interface of Al0.125Ga0.875As with In0.5Al0.5P grown on GaAs(001) by HSE06 + SOC → electron barrier from Al0.125Ga0.875As into In0.5Al0.5P 0.0668 eV, hole barrier from Al0.125Ga0.875As into In0.5Al0.5P 0.693 eV, calculated band gap of Al0.125Ga0.875As 1.44 eV, calculated band gap of In0.5Al0.5P 2.20 eV